formula & symmetry & functional & result \\
\hline
orthorhombic Ga5SrZn2 & Immm & r2SCAN & interband ε2 (0.5 eV) 40; interband ε2 (0.75 eV) 40; interband ε2 (1 eV) 67; interband ε2 (1.25 eV) 83; interband ε2 (1.5 eV) 61; interband ε2 (2 eV) 37 \\
cubic Ba2GaSn6 & Fm-3m & r2SCAN & interband ε2 (3 eV) 14; interband ε2 (5 eV) 4.3 \\
orthorhombic Bi3PtSr & Pmn21 & r²SCAN+rVV10 & interband ε2 (3 eV) 13; interband ε2 (5 eV) 7.3 \\
rhombohedral P2Pd15 & R-3 & r2SCAN & interband ε2 (0.5 eV) 77; interband ε2 (0.75 eV) 55; interband ε2 (1 eV) 44; interband ε2 (1.25 eV) 38; interband ε2 (1.5 eV) 33; interband ε2 (2 eV) 22 \\
orthorhombic Ge2LuNi & Cmcm & r2SCAN & interband ε2 (3 eV) 14; interband ε2 (5 eV) 12 \\
hexagonal AuGaSr & P-6m2 & r2SCAN & interband ε2 (0.5 eV) 42; interband ε2 (0.75 eV) 18; interband ε2 (1 eV) 20; interband ε2 (1.25 eV) 15; interband ε2 (1.5 eV) 16; interband ε2 (2 eV) 13 \\
cubic PoTb & Fm-3m & r²SCAN+rVV10 & interband ε2 (0.5 eV) 9.4; interband ε2 (0.75 eV) 5.2; interband ε2 (1 eV) 4.3; interband ε2 (1.25 eV) 3.7; interband ε2 (1.5 eV) 3.6; interband ε2 (2 eV) 3.4 \\
tetragonal CaIr2ScZr & I-4m2 & r2SCAN & interband ε2 (3 eV) 10; interband ε2 (5 eV) 11 \\
orthorhombic Co2CuNi5 & Immm & r2SCAN & interband ε2 (3 eV) 13; interband ε2 (5 eV) 4.1 \\
Sc6Mg2ON & Fm-3m & r2SCAN & interband ε2 (3 eV) 15; interband ε2 (5 eV) 6.5 \\
orthorhombic Ag4Ca3Sr & Pmm2 & r2SCAN & interband ε2 (0.5 eV) 46; interband ε2 (0.75 eV) 43; interband ε2 (1 eV) 24; interband ε2 (1.25 eV) 16; interband ε2 (1.5 eV) 12; interband ε2 (2 eV) 8.7 \\
Y2PtGa2 & C2/m & r2SCAN & interband ε2 (0.5 eV) 57; interband ε2 (0.75 eV) 40; interband ε2 (1 eV) 34; interband ε2 (1.25 eV) 25; interband ε2 (1.5 eV) 21; interband ε2 (2 eV) 14 \\
orthorhombic Ca2GePtSi2 & Fmmm & r2SCAN & interband ε2 (3 eV) 12; interband ε2 (5 eV) 5.8 \\
rhombohedral CGeTi2 & R-3m & r2SCAN & interband ε2 (3 eV) 14; interband ε2 (5 eV) 12 \\
orthorhombic Ba2CuPt2 & Immm & r2SCAN & interband ε2 (3 eV) 11; interband ε2 (5 eV) 5.7 \\
tetragonal GeIr2La5 & I4/mcm & r2SCAN & interband ε2 (3 eV) 14; interband ε2 (5 eV) 8.3 \\
trigonal As4Ti3Zr & P3m1 & r2SCAN & interband ε2 (0.5 eV) 50; interband ε2 (0.75 eV) 43; interband ε2 (1 eV) 36; interband ε2 (1.25 eV) 33; interband ε2 (1.5 eV) 23; interband ε2 (2 eV) 16 \\
tetragonal FePtRhTi & I-4m2 & r2SCAN & interband ε2 (0.5 eV) 31; interband ε2 (0.75 eV) 17; interband ε2 (1 eV) 16; interband ε2 (1.25 eV) 30; interband ε2 (1.5 eV) 31; interband ε2 (2 eV) 38 \\
orthorhombic GaNZr3 & Cmcm & r2SCAN & interband ε2 (0.5 eV) 29; interband ε2 (0.75 eV) 24; interband ε2 (1 eV) 21; interband ε2 (1.25 eV) 17; interband ε2 (1.5 eV) 20; interband ε2 (2 eV) 18 \\
monoclinic Ge4Sr3Zn2 & C2/m & r2SCAN & interband ε2 (0.5 eV) 4.9; interband ε2 (0.75 eV) 9.9; interband ε2 (1 eV) 17; interband ε2 (1.25 eV) 16; interband ε2 (1.5 eV) 13; interband ε2 (2 eV) 15 \\
cubic CoGaPdTi & F-43m & r2SCAN & interband ε2 (0.5 eV) 8.5; interband ε2 (0.75 eV) 31; interband ε2 (1 eV) 32; interband ε2 (1.25 eV) 21; interband ε2 (1.5 eV) 20; interband ε2 (2 eV) 19 \\
Rh8GeSb2 & Immm & r2SCAN & interband ε2 (0.5 eV) 44; interband ε2 (0.75 eV) 45; interband ε2 (1 eV) 54; interband ε2 (1.25 eV) 62; interband ε2 (1.5 eV) 51; interband ε2 (2 eV) 36 \\
orthorhombic Ag2S2SbSe & Cmc21 & r²SCAN+rVV10 & interband ε2 (3 eV) 6.2; interband ε2 (5 eV) 5.5 \\
tetragonal Mg6ScY & P4/mmm & r2SCAN & interband ε2 (3 eV) 12; interband ε2 (5 eV) 3.9 \\
tetragonal BiGa3Pd4Sr2 & P-4m2 & r2SCAN & interband ε2 (3 eV) 5.9; interband ε2 (5 eV) 6.3 \\
orthorhombic InLa3Y & Cmcm & r2SCAN & interband ε2 (0.5 eV) 83; interband ε2 (0.75 eV) 56; interband ε2 (1 eV) 47; interband ε2 (1.25 eV) 36; interband ε2 (1.5 eV) 30; interband ε2 (2 eV) 23 \\
monoclinic Mo2SbSe2 & P21/m & r2SCAN & interband ε2 (3 eV) 18; interband ε2 (5 eV) 13 \\
trigonal SeTe2Zr2 & P-3m1 & r²SCAN+rVV10 & interband ε2 (3 eV) 15; interband ε2 (5 eV) 6.4 \\
hexagonal MgNi3Si2 & P63/mmc & r2SCAN & interband ε2 (0.5 eV) 32; interband ε2 (0.75 eV) 28; interband ε2 (1 eV) 21; interband ε2 (1.25 eV) 19; interband ε2 (1.5 eV) 23; interband ε2 (2 eV) 13 \\
cubic B12Tb & Fm-3m & r2SCAN & interband ε2 (3 eV) 9.2; interband ε2 (5 eV) 7.2 \\
rhombohedral Cu3Rh3Se8 & R-3m & r2SCAN & interband ε2 (3 eV) 10; interband ε2 (5 eV) 4.3 \\
hexagonal Bi5KTi3 & P6/mmm & r²SCAN+rVV10 & interband ε2 (0.5 eV) 32; interband ε2 (0.75 eV) 15; interband ε2 (1 eV) 12; interband ε2 (1.25 eV) 20; interband ε2 (1.5 eV) 12; interband ε2 (2 eV) 8.1 \\